DFT results

Li2CdSiSe2Te2 (C2)
functional: r2SCAN meta-GGA
ε_s: 8.7

Na3AlP2 (Ibam)
functional: r2SCAN+D3(BJ)-ATM
ε_s: 13.4

Na2Ga2O2SSe (Pm), +1% biaxial strain in the (001) plane
functional: r2SCAN meta-GGA
ε_s: 6.9

LiCdPTe4 (I-4)
functional: r2SCAN meta-GGA
ε_s: 10.1

Sc4In3N7 (R3m)
functional: DFT (PBEsol)
ε_s: 44.3

Li2RaSnSe4 (I-42m)
functional: DFT (PBEsol)
ε_s: 10.3

Zr3Si3N8 (R-3m)
functional: DFT (PBEsol)
ε_s: 31.6

LiCd2AlSe4 (I-4), at 2 GPa
functional: DFT (PBEsol)
ε_s: 9.0

Na2SrO2 (P-3m1)
functional: DFT (PBEsol)
ε_s: 12.0

CsNa2RhCl6 (R-3), on the lattice of CsAg2RhCl6
functional: DFT (PBEsol)
ε_s: 4.9

Y2InTaO7 (Ama2)
functional: r2SCAN meta-GGA
ε_s: 35.9

Al3As2P (P3m1)
functional: DFT (PBEsol)
ε_s: 11.1